Computed values

| formula | space group | functional | estimated Vickers hardness (empirical correlation) [GPa] | polycrystalline P-wave velocity [km/s] | polycrystalline shear wave velocity [km/s] | ΘD (elastic) [K] |
|---|---|---|---|---|---|---|
| In4Sb3P | P-43m | MACE-MPA-0 (machine-learned potential) | 2.701 | 3.584 | 1.838 | 190.1 |
| zinc blende SiGe | - | GFN1-xTB (tight binding) | 5.860 | 5.952 | 3.277 | 381.6 |